tetragonal CuAu4(110) surface (space group I4/mmm), t_film = 8.1 Å; EV93; density of states within about 0.2 eV of the Fermi level: 0.314 states/eV per atom
SrAuAg (space group Pnma), Ba substituting for Sr, 1 in 8; PBEsol; substitution energy: 0.12 eV
InAl5 (space group P4/mmm), (110) surface, 8.3 Å film; r2SCAN (remark: doubtful); density of states within about 0.2 eV of the Fermi level: 0.393 states/eV per atom
orthorhombic AlZn2Pt5 (space group Pbam); PET-OMat-S (machine-learned potential) (remark: without LO-TO splitting); highest zone-center phonon: 323 cm-1
Zn6S5Se (space group C222), neutral S vacancy (site 3 of 3), 24-atom cell; HSE06; computed widest gap near the Fermi level: 2.522 eV; computed gap between filled and empty levels: 2.522 eV
tetragonal Ir3TiLa2Si4 (space group P-4m2), neutral silicon monovacancy (site 3 of 3), pure-element reservoirs, 30-atom supercell; SOGGA (remark: doubtful: it includes the strain energy of another functional's geometry); formation energy: 3.12 eV
monoclinic Al4B2As3Sb3 (space group Cm), selenium incorporated on the arsenic sublattice (next to 1 B), x_Se = 16.7%; LDA (remark: doubtful); computed widest gap near the Fermi level: 0.266 eV
V5S4 (space group I4/m), Sb substituting for V (12-fold site), 1 in 15; MACE-MPA-0 (machine-learned potential); substitution energy: 3.20 eV
corundum-type indium sulphide(11-20) surface, t_film = 9.9 Å; HSE12s; electron affinity: 5.35 eV
orthorhombic GaIn2As3(100) surface (space group Cmc21), t_film = 8.2 Å; r²SCAN+D3(BJ); electron affinity: 3.76 eV
tetragonal Bi4Rh(110) surface (space group P4/nbm), t_film = 19.9 Å; HSE12s; work function: 4.03 eV
tetragonal Al3AgFe2(110) surface (space group P4/mmm), t_film = 8.1 Å; HSE06; density of states within about 0.2 eV of the Fermi level: 0.234 states/eV per atom; largest spin moment on one atom: 2.773 μB